Simulation summary

Crystal & Case & Method & Remark & Quadrupole coupling C_Q of ¹⁷O [MHz] & Field-gradient asymmetry η \\
\hline
low-density amorphous InGaZnO$_4$ (5.53 g/cm³) & O atom (bonded to 1 In and 3 Zn at 1.91 to 2.14 Å), pristine, quenched model 1 & r2SCAN & such values missed their lab check; a learned potential made the glass; the sign means little, as η is near 1 & 2.45 & 0.96 \\